Calculated properties

We ran HSE06 on Pb on Zn's site in wurtzite ZnO [P63mc] (charge +1, spin 1/2, about C3v symmetry, nucleus: Zn with 4 O at 1.96 to 2.02 Å, 5.19 Å from the atom with the most spin) and found that its eQV_zz/h (⁶⁷Zn) is 7.89 MHz, its quadrupolar asymmetry parameter ηQ is 0.00 and its Voronoi atomic spin population ρ is 0.001 electrons.